formula; system; functional; remark; E_TS − E(gas-phase reactant) [eV]
SiH(CH3)3* decomposition into SiH(CH3)2* and CH3* on the Ru(0001) surface carrying 2.5 acac groups per nm²; 1.59 nm² cell, acac: acetylacetonate; r2SCAN+rVV10//rev-vdW-DF2; "the same calculation in rev-vdW-DF2 missed its lab check on clean surfaces' barriers; the saddle has no imaginary mode on a rigid slab; any barrier to entering the layer is left out; DFT didn't follow the whole path; an earlier saddle may be higher"; 0.04